Calculated properties

Fe3Ge (Pm-3m), Ag substituting for Ge, 25% Ag by r²SCAN => DOS within ~0.4 eV of EF 0.609 states/eV per atom, spin polarization around the Fermi energy -41.52 %, M_tot per cell 31.35 Bohr magnetons, max. atomic spin moment ms 2.748 Bohr magnetons
Hf4TaMo3Nb4 (No. 107) by PBEsol => DOS within ~0.4 eV of EF 1.231 states/eV per atom, ΔE_mix vs. P4/nmm HfTaNb and P4/nmm HfMoNb 9.368 meV atom⁻¹
Ba5Sr5Mg2 (No. 12), V_Ba (q = 0) center (next to 4 Ba and 8 Sr), 36-atom simulation cell by r2SCAN+D3(BJ) => DOS within ~0.4 eV of EF 1.312 states/eV per atom
VIr6Rh (No. 123) by PBEsol => DOS within ~0.4 eV of EF 0.922 states/eV per atom
PtSbAs (No. 14) by PBEsol => DOS within ~0.4 eV of EF 0.215 states/eV per atom, VRH shear modulus G 60.66 GPa, E_VRH 157.2 GPa, νH 0.296, longitudinal sound speed in the polycrystalline material 4.489 km s⁻¹, transverse sound velocity vt of the polycrystalline aggregate 2.418 km s⁻¹
MnFe2Ni (P3m1), neutral Fe-on-Ni antisite, 36-atom cell by PBEsol => DOS within ~0.4 eV of EF 1.294 states/eV per atom, spin polarization around the Fermi energy -2.15 %, M_tot per cell 10.22 Bohr magnetons, max. atomic spin moment ms 1.911 Bohr magnetons
TaCo2P2 (P-3m1), Cl substituting for P, 1 in 12 by r2SCAN+SOC => DOS within ~0.4 eV of EF 0.570 states/eV per atom
TiV3 (No. 225), Va_Ti (q = 0) center, 32-atom simulation cell by HSE03 => DOS within ~0.4 eV of EF 1.315 states/eV per atom
NiCu3 (No. 166), Pt_Cu center (site 3 of 4), 16.7% Pt doping by r2SCAN+SOC => DOS within ~0.4 eV of EF 0.717 states/eV per atom
Au6Si (No. 123), Pt_Au center (site 2 of 3), sublattice concentration 1/24 by HSE06 => DOS within ~0.4 eV of EF 0.287 states/eV per atom
YbNiGa (Pnma) by HSE06 => DOS within ~0.4 eV of EF 0.547 states/eV per atom
InCuGa2O4 (No. 2), Br_O center (site 2 of 4), sublattice concentration 1/16 by r²SCAN => DOS within ~0.4 eV of EF 0.105 states/eV per atom
AuSnAs (No. 156), Pb_Sn center, sublattice concentration 1/9 by PBEsol => DOS within ~0.4 eV of EF 0.522 states/eV per atom
LaYSbO2 (No. 107), La_Y (q = 0) center, 25-atom simulation cell by rev-vdW-DF2 => DOS within ~0.4 eV of EF 0.164 states/eV per atom
Ti13Si3 (No. 25), Ga_Si center (site 3 of 3), sublattice concentration 1/6 by r²SCAN => DOS within ~0.4 eV of EF 0.950 states/eV per atom
SmTlSe2 (No. 166) by HSE06 => DOS within ~0.4 eV of EF 0.738 states/eV per atom, spin polarization around the Fermi energy 64.66 %, max. atomic spin moment ms 5.492 Bohr magnetons